First-principles data

We ran DFT-r2SCAN on the defect pair of interstitial nitrogen and off-center fluorine substituting for ruthenium in Ru (elemental ruthenium) [P6_3/mmc, no. 194] (96-site supercell, 4.24 Å apart, sharing 1 host neighbour, F beside 5 Ru, N beside 5 Ru) and found that its minimum N-Ru distance is 1.86 Å.